Simulation summary

r²SCAN gives MgAuGa₂ (Cmcm) a lightness in the CIE L*a*b* color space of 83, an a* (CIELAB colour) of 0.00, a yellowness (b*) of -4 and a colour coordinate C* (CIELAB) of 4.
r²SCAN gives Co4Ga3Sn (R-3m) an average QTAIM atomic volume of Co of 12.3 Å^3, an average QTAIM atomic volume of Ga of 11.9 Å^3 and an average QTAIM atomic volume of Sn of 15.7 Å^3.